Calculated properties

When K2TlGdI6 (space group R3) is calculated with HSE06, on the structure from r2SCAN+rVV10, the electronic permittivity is 3.41.
When Ba2LaTaO6 (space group No. 12) is calculated with r2SCAN0, the electronic permittivity is 3.90, the lowest optical vibration at Γ is 62 cm⁻¹ and the highest vibration at Γ, with the longitudinal shift is 815 cm⁻¹.
We ran r2SCAN on BaZn2O3 (space group No. 71) and found that its electronic permittivity is 4.37, its lowest optical vibration at Γ is 91 cm⁻¹ and its highest vibration at Γ, with the longitudinal shift is 607 cm⁻¹.
We ran r2SCAN0 on thallium borohydride (space group No. 216) and found that its electronic permittivity is 3.29, its lowest optical vibration at Γ is 115 cm⁻¹ and its highest vibration at Γ, with the longitudinal shift is 2384 cm⁻¹.
When pyrochlore La2Hf2O7 (space group Fd-3m) is calculated with r2SCAN0, the electronic permittivity is 3.89, the lowest optical vibration at Γ is 54 cm⁻¹ and the highest vibration at Γ, with the longitudinal shift is 777 cm⁻¹.
When CaVO2 (space group No. 166) is calculated with HSE06, on the structure from r2SCAN+U, the electronic permittivity is 4.45.
We ran r2SCANh on AgTeO3 (space group No. 11) and found that its electronic permittivity is 4.60, its lowest optical vibration at Γ is 20 cm⁻¹ and its highest vibration at Γ, with the longitudinal shift is 794 cm⁻¹.
When Ba4Hf3O10 (space group No. 139) is calculated with r2SCAN, the electronic permittivity is 4.21, the lowest optical vibration at Γ is 52 cm⁻¹, the highest vibration at Γ, with the longitudinal shift is 709 cm⁻¹ and the mean frequency of the polar vibrations is 152 cm⁻¹.
We ran r2SCAN on tetragonal yttrium pyrogermanate and found that its electronic permittivity is 3.50, its lowest optical vibration at Γ is 66 cm⁻¹ and its highest vibration at Γ, with the longitudinal shift is 883 cm⁻¹.
We ran r2SCANh on CdInAsS (space group No. 29) and found that its electronic permittivity is 7.53, its lowest optical vibration at Γ is 43 cm⁻¹ and its highest vibration at Γ, with the longitudinal shift is 301 cm⁻¹.
We ran r2SCAN on Sc3O4Cl (space group No. 63) and found that its electronic permittivity is 4.09, its lowest optical vibration at Γ is 28 cm⁻¹ and its highest vibration at Γ, with the longitudinal shift is 733 cm⁻¹.
When rhombohedral BFO is calculated with HSE06, the electronic permittivity is 6.14, the lowest optical vibration at Γ is 76 cm⁻¹, the highest vibration at Γ, with the longitudinal shift is 674 cm⁻¹, the mean frequency of the polar vibrations is 158 cm⁻¹ and the largest principal refractive index is 2.52.
We ran r2SCANh on ZnIn2SnP4 (space group No. 121) and found that its electronic permittivity is 9.39, its lowest optical vibration at Γ is 79 cm⁻¹ and its highest vibration at Γ, with the longitudinal shift is 360 cm⁻¹.
When HgCdO2 (space group No. 12) is calculated with r2SCANh, the electronic permittivity is 4.77, the lowest optical vibration at Γ is 84 cm⁻¹ and the highest vibration at Γ, with the longitudinal shift is 719 cm⁻¹.
When Sm2MgTiO6 (space group P21/c) is calculated with r2SCAN+U, the electronic permittivity is 4.55, the lowest optical vibration is 91 cm⁻¹, the highest vibration at Γ, with the longitudinal shift is 703 cm⁻¹, the largest principal refractive index is 2.15 and the largest principal Born charge of Ti is 5.28 e.
We ran r2SCAN0 on magnesium orthosilicate (space group No. 36) and found that its electronic permittivity is 2.94, its lowest optical vibration at Γ is 108 cm⁻¹ and its highest vibration at Γ, with the longitudinal shift is 967 cm⁻¹.